Computed values

## C on Si's site near the interface of nitrided SiO2 on the polar faces of 4H-SiC, 3.2 Å into the 4H-SiC from interface 1 (4H-SiC Si face (0001), SiO₂ nitrided)
hybrid DFT (HSE06) results
remark: one site in one model; shallow levels aren't counted
stable charge with the Fermi level at the VBM of 4H-SiC: 1 e
stable charge with the Fermi level at the CBM of 4H-SiC: -1 e